Computed values

Experiment gives unstrained Ga2O3 (monoclinic, C2/m) a band gap of 4.9 eV. Calculations on monoclinic Ga2O3 (uniaxial strain ∥ [010]: +2%, transverse dimensions constant) with LDA yield a calculated energy gap of 1.70 eV. Calculations on ZnFe3 (space group Pm-3m) (lattice parameters set to Fe3Ag values) with WC yield a calculated energy gap of 0.00 eV.